Calculated properties

Within rev-vdW-DF2, the reaction SiClF3* → SiClF2* + F* on Co/Si-terminated CoSi2(110) (remark: this method missed its lab check; DFT didn't follow the whole path) is found to have an activation energy from the adsorbed reactant of 0.86 eV and an apparent activation energy relative to the gas-phase reactant of 0.58 eV.
The removal of one surface atom as PBr3(g) on Br-adsorbed InP(110) (θ = 12.2 Br/nm², initially adsorbate-free surface) (1.47 nm² cell) was studied in r²SCAN+rVV10 (remark: not checked against measurements; a rebuilt layer, which a real surface needn't reach; an upper bound), where its energy of removal at the most favourable site found, using surface ligands where any are needed equals 3.11 eV.
Within r²SCAN-D4/SMD//B3LYP-D4, the wet-etch step in which H3PO4 in water breaks the Mo-O bond of the MoO3 cluster model MoO2(OH)-OMoO2OH (2 further explicit waters, etchant at 1 mol/L, a path on which the metal first binds the new group) (remark: this method missed its lab check; the change with temperature is unreliable; a lower path may exist; the metal has fewer neighbors than in many solids, so may react far more easily than its film; the metal may hold too few waters; ωB97M-V's barriers on metals are below measured ones; forms with a further bridge, which can be much lower, were left out) is found to have a log10 of the Eyring rate constant per bond (s⁻¹) at 80 °C and 1 M etchant of 8.5 and a log10 of the Eyring rate constant per bond (s⁻¹) at 160 °C and 1 M etchant of 7.7.
An O atom (bonded to 4 Zn; 3.15 Å from the defect) at interstitial H (charge +1; as a hydroxyl; nearest metals Zn at 2.6 Å, Zn at 2.6 Å, Zn at 2.7 Å, Zn at 3.1 Å and Ga at 3.4 Å) in amorphous Ga-Zn oxide (Ga:Zn = 1:5) was studied in HSE06 on r²SCAN geometries (remark: such values missed their lab check; a learned potential made the glass; includes a lasting rearrangement of the glass; the sign means little, as η is near 1), where its ¹⁷O quadrupolar coupling constant C_Q equals -1.85 MHz.
Within r²SCAN molecular dynamics, the recoil ejection of OH from the surface of rearranged form of amorphous HfO2 with F, then modified (added HF: 3.3 per nm²) (kick along the outward normal to the group OH as a whole, which has 3 O-Hf bonds to the surface and whose O lies 3.07 Å below the highest atom, 1.19 nm² cell at 0 K) (remark: not checked against measurements; a learned potential made the glass) is found to have an estimated outward kinetic energy of the ejected OH after a recoil of 8.114 eV of 0.17 eV and an estimated outward kinetic energy of the ejected OH after a recoil of 9.697 eV of 2.14 eV.
A Ga atom (bonded to 4 O; 3.36 Å from the defect) at an O vacancy holding one H (charge -1; as H on metal; the missing O was bonded to 2 In and 1 Ga; nearest metals Ga at 1.7 Å, In at 1.8 Å, In at 2.2 Å, Ga at 3.1 Å and Ga at 3.4 Å) in amorphous oxide with a metal composition of In:Ga:Zn = 3:2:1 was studied in r2SCAN meta-GGA (remark: not checked against measurements; a learned potential made the glass; it may ionize in a larger cell; metals trap two of the electrons, and in HSE06 such forms are almost never as stable as charge +1; without the cell's charged background, about 0.2 eV higher per unit of positive charge; with the core hole its sign may differ), where its Ga 1s binding energy shift in the initial-state approximation, relative to the Ga mean in the pristine film equals -0.30 eV and its ΔE_B(Ga 1s, initial state) with respect to the same site in the defect-free cell equals -0.21 eV.
Within PBEsol on HSE06 geometries, a nearest-neighbor Sc_Hf–C_O pair in ordered Hf0.5Zr0.5O2 (space group Pc) (polar orthorhombic phase, Hf and Zr in alternate (001) planes, charge +2, spin 1/2, on the O site with 1 Hf and 2 Zr at a mean 2.11 Å, about C1 symmetry, nucleus: C with 2 O at 1.36 to 1.41 Å, 1 Zr at 2.22 Å, 1 Sc at 2.26 Å and 1 Hf at 2.66 Å, part of the defect and with the most spin) is found to have an isotropic ¹³C hyperfine coupling constant of 44.5 MHz, an anisotropic ¹³C HFC A_aniso (A∥ = A_iso + 2A_aniso) of 52.5 MHz and a local spin population from Voronoi analysis of 0.479 electrons.
Sc on Ga's site in zinc-blende GaSb (space group F-43m) (charge 0, atom: Ga with 4 Sb at 2.64 to 2.66 Å, 4.4 Å from the defect) was studied in r2SCAN meta-GGA, where its QTAIM atomic charge of Ga in the ground state equals 0.32 e and its shift in the QTAIM atomic charge of Ga from its value in the defect-free crystal equals 0.01 e.
Within r2SCAN meta-GGA, a substitutional H on an O site in amorphous indium germanium oxide (In/Ge = 5/1) (charge +1, with H bonded to In at 1.95 Å, In at 2.09 Å, and 2.81 Å from the nearest O) (remark: a learned potential made the glass; this method's wavenumbers just missed their lab check) is found to have a highest harmonic vibrational frequency of H of 1208 cm⁻¹ and a q_Bader(H) of -0.48 e.
OOH on PF3-precovered Mo(110) (3.6 PF3/nm²) (1.12 nm² cell) was studied in rev-vdW-DF2 (remark: this method missed its lab check on clean surfaces; only a state on top of the layer, and a chemisorbed one may have been missed), where its ΔE_form (ref. H2O(g) and H2(g)) equals 4.75 eV.
A nearest-neighbor Li_Zn–Cu_Zn pair in wurtzite zinc oxide (space group P63mc) (charge 0, spin 1, about Cs symmetry, nucleus: O with 1 Cu at 1.85 Å, 2 Zn at 1.97 Å and 1 Li at 2.17 Å, 1.85 Å from the atom with the most spin) was studied in HSE06 hybrid DFT, where its ¹⁷O principal hyperfine coupling constant (smallest in magnitude) equals -0.77 MHz, its intermediate-magnitude principal value of the ¹⁷O hyperfine tensor equals 8.34 MHz, its principal component of A(¹⁷O) with the largest absolute value equals -62.1 MHz and its core-polarisation term of the isotropic ¹⁷O HFCC equals 22.6 MHz.
One He atom in amorphous Y2O3 (at one cell's lowest site, centred 2.46 Å from the nearest atom of the undisturbed glass, closest contact He to O 2.59 Å, at rest) was studied in r²SCAN+rVV10 (remark: a learned potential made the glass), where its helium partial charge from Bader analysis equals -0.04 e, its Δr_max of the host atoms equals 0.15 Å and its strain energy stored in the glass equals 0.02 eV.
The reaction SbH2* → SbH* + H* (decomposition of an adsorbed fragment; the group's H moves to a surface Si atom that is three or more bonds from its site, and its Sb atom bonds to a surface Si atom that is bonded to its site) at the two atoms of one dimer (Si-SbH2 and Si-H) on otherwise bare Si(001)-(2×1) (2.36 nm² cell) was studied in r²SCAN+rVV10 (remark: a bare dimer is flat rather than buckled in some state; its electronic state is in doubt), where its ZPVE correction to the energy barrier, referenced to an intermediate equals -0.02 eV.
Within harmonic transition-state theory on optB88-vdW//rev-vdW-DF2, AlCl3* → AlCl2* + Cl* on Al/Ni-terminated NiAl(110) with 2.4 acac per nm² (1.64 nm² cell, acac: acetylacetonate) (remark: the same calculation in rev-vdW-DF2 missed its lab check on clean surfaces' barriers; the saddle has no imaginary mode on a rigid slab; may be too fast, as any rise to the separated fragments isn't counted) is found to have a log10(k_1/s⁻¹), forward step, T = 200 °C of 9.4, a log10(k_1/s⁻¹), forward step, T = 300 °C of 9.9, a log10(k_1/s⁻¹), forward step, T = 400 °C of 10.2 and a log10 of the reactive sticking probability at 300 °C, assuming no blocking by the layer of 0.0.
The reaction Ga-O + H2S → Ga-SH + H-O of one molecule with one Ga-O bond in vitreous Ga2O3 (at one 1.91 Å bond picked for a low transition state, with the attacked Ga bonded to 5 O, and the leaving O to 3 Ga at angles of 120° and 121° to the bond) was studied in r²SCAN+rVV10 (remark: this method missed its lab check on reaction energies; a learned potential made the glass; other bonds change too; the search is unsure in glasses with a metal; the attacked bond doesn't fully break), where its Gibbs free energy of reaction at 25 °C with each gas at 1 bar equals 1.04 eV, its Gibbs free energy of reaction at 400 °C with each gas at 1 bar equals 1.69 eV and its Gibbs free energy of reaction at 900 °C with each gas at 1 bar equals 2.50 eV.
The band of the O-H stretch of weakly hydrogen-bonded OH bonded to Si (2 modes per cell) at the reacting site before the step B-O-H* + HfCl4 → B-O-HfCl3* + HCl (earlier: BCl3 binds at O-H and loses Cl as HCl, then H2O replaces the grafted group's Cl with OH, releasing HCl (twice)) on Q³ α-cristobalite SiO2(101) surface (4.9 SiOH nm⁻²) (1.6 nm² cell) was studied in rev-vdW-DF2 (remark: not checked against measurements), where its IR intensity per cell with the field normal to the surface equals 5.8 km/mol.
the product complex of the gas-phase ligand exchange Rh(hfac)(CO)2 + Al(CH3)2Cl → RhCl(CO)2 + Al(hfac)(CH3)2 (singlet; hfac: hexafluoroacetylacetonate) was studied in ωB97X-D3(BJ), where its Rh-O bond length (bond that breaks during the reaction) equals 3.23 Å, its MBO of the Rh–O bond that breaks in the reaction equals 0.00, its Al-Cl bond length (bond that breaks during the reaction) equals 2.39 Å, its MBO of the Al–Cl bond that breaks in the reaction equals 0.50, its r_Rh–Cl (bond formed during the reaction) equals 2.36 Å and its Rh-Cl MBO (bond formed on reaction) equals 0.63.
Within binary-encounter-Bethe (BEB) theory on G0W0 levels//ωB97X-D3(BJ), gaseous CClBrI (name: bromochloroiodomethyl radical) (remark: not checked against measurements) is found to have a σ_ion (total, electron impact, 70 eV) of 14.9 Å², a σ_ion (total, electron impact, 100 eV) of 13.9 Å², a σ_ion (total, electron impact, 200 eV) of 10.4 Å², a σ_ion (total, electron impact, 500 eV) of 5.81 Å² and a σ_ion (total, electron impact, 1000 eV) of 3.45 Å².
solid In2(C8H15N2)2(Me)4 (C8H15N2 has SMILES CC(C)(C)N=C1CCC[N-]1) (molecular crystal, space group P21/c, 4 formula units per primitive cell, hypothetical packing copied from the Al analogue) was studied in rev-vdW-DF2 (remark: the real compound may be bridged, and far less volatile), where its average indium–nitrogen bond length equals 2.229 Å, its average indium–carbon bond length equals 2.190 Å, its intermolecular d_min(C···H) equals 2.68 Å, its shortest H···H contact between neighboring molecules equals 2.17 Å and its intermolecular d_min(N···H) equals 2.82 Å.
the ligand redistribution HfF4(g) + SiH(CH3)3(g) → HfHF3(g) + SiF(CH3)3(g) was studied in ωB97M-V//ωB97X-D3(BJ) (remark: not checked against measurements), where its reaction enthalpy ΔH_r (298 K) equals 56.2 kJ mol⁻¹, its reaction Gibbs energy Δ_rG at 100 °C and 1 bar equals 51.9 kJ mol⁻¹, its reaction Gibbs energy Δ_rG at 200 °C and 1 bar equals 50.7 kJ mol⁻¹, its reaction Gibbs energy Δ_rG at 300 °C and 1 bar equals 49.5 kJ mol⁻¹ and its reaction Gibbs energy Δ_rG at 400 °C and 1 bar equals 48.2 kJ mol⁻¹.
the TaN/o-Hf0.5Zr0.5O2/TaN stack in short circuit ((001)-oriented Pca2_1 film, Ta-terminated (111) electrodes) (8 cation planes thick, ordered alloy, rock-salt TaN strained to fit the film, abrupt single-domain model, polarization counted from cubic fluorite, with 1/2 F added for each outermost cation at its top interface, polarized toward the top interface) was studied in PBEsol with a finer k-mesh on r²SCAN+rVV10 geometries (remark: the same calculation in HSE06 missed its lab check; an electrode reconstructed), where its electron barrier Φ_e at the interface with negative bound polarization charge equals 0.81 eV, its electron Schottky barrier height with polarization pointing toward the interface equals 0.71 eV, its hole barrier height for polarization directed away from the interface equals 3.24 eV and its hole Schottky barrier height with polarization pointing toward the interface equals 3.35 eV.
A W_i center in ordered Ga0.5Al0.5Sb (space group P-4m2) (an ordered alloy, in the growth that favours it most, with chemical potentials relative to the elements of 0 eV for W) was studied in r²SCAN+rVV10 with HSE06 band edges (remark: a lower state may be missing; the defect may not keep this charge in a larger cell; not checked against measurements), where its ΔE_f(q = +3) with the Fermi energy at the VBM equals 3.85 eV and its ΔE_f(q = -1) with the Fermi energy at the VBM equals 5.92 eV.
An O atom (bonded to 1 In, 1 Ga and 1 Zn; to 2 In, 1 Ga and 1 Zn without the defect; 2.58 Å from the defect) at an O vacancy (charge +2; the missing O was bonded to 1 Ga and 3 Zn; nearest metals Zn at 2.1 Å, Zn at 2.3 Å, Ga at 2.9 Å, Zn at 2.9 Å and Zn at 3.4 Å) in amorphous oxide with a metal composition of In:Ga:Zn = 1:1:2 was studied in r2SCAN meta-GGA (remark: not checked against measurements; a learned potential made the glass; without the cell's charged background, about 0.2 eV higher per unit of positive charge; with the core hole its sign may differ), where its O 1s binding energy shift in the initial-state approximation, relative to the O mean in the pristine film equals 0.22 eV and its ΔE_B(O 1s, initial state) with respect to the same site in the defect-free cell equals 0.11 eV.
Within PW6B95-D3(BJ) on a saddle from the learned potential OrbMol-v2, the insertion reaction RuOF4 + SiCl2 → RuO(SiCl2F)F3 in the gas phase (remark: not checked against measurements; DFT didn't confirm this saddle) is found to have an electronic energy of the singlet transition state relative to the separated reactants of -4.8 kJ mol⁻¹.